First-principles data

Calculations on the (11-20) facet of trigonal Al2NbZr3C2 (P3m1) (6.5 Å film) with PBEsol yield a work function φ of 3.11 eV.